Calculations on the hcp Ru (10-11)[1-210] symmetrical tilt grain boundary containing Co (substitutional (Ru replaced), solute loading 2.53 atoms per nm²) with r2SCAN yield a nearest-neighbor Co-Ru distance (shortest) of 2.49 Å, a Bader charge of the Co solute of 0.14 e and an additional expansion perpendicular to the boundary plane vs. the clean boundary of -0.05 Å. With r2SCAN, we obtain for Co substituting for Ru at the Σ3 (112)[1-10] symmetric tilt grain boundary in CsCl-type RuAl (4.59 solute atoms per nm²) (remark: the solute changed the boundary's structure) a nearest-neighbor Co-Ru distance (shortest) of 2.50 Å, a nearest-neighbor Co-Al distance (shortest) of 2.56 Å, a Bader charge of the Co solute of -0.28 e, an additional expansion perpendicular to the boundary plane vs. the clean boundary of -0.03 Å and a magnetic moment at the Co solute site of 1.82 μB.